First-principles data

We ran r²SCAN on intermetallic Ba2Cu4Zn5 in C2/m and found that its unscreened Drude plasma frequency ħω_p is 3.48 eV, its minimum Drude plasma frequency over polarization directions is 3.32 eV, its first (lowest) plasmon energy is 10.30 eV, its Q_LSP (−ε′/ε″) at 633 nm is 0.88, its percentage of solar radiation absorbed by an opaque slab is 31 % and its light transmittance τv of a 10 nm layer is 33 %. When Li4CoTiO6 (lithium cobalt titanium oxide) in C2 is calculated with r²SCAN+U, the magnetic moment is 0.00 μ_B/atom.